| compound | symmetry | theory | remark | lattice parameter along the a axis [Å] | lattice constant b [Å] | unit-cell parameter c [Å] | ρ [g/cm³] | average distance from each atom to its closest neighbor [Å] |
|---|---|---|---|---|---|---|---|---|
| orthorhombic MnCo6 | Cmcm | PBEsol | doubtful | 6.729 | 5.656 | 7.788 | 9.155 | 2.258 |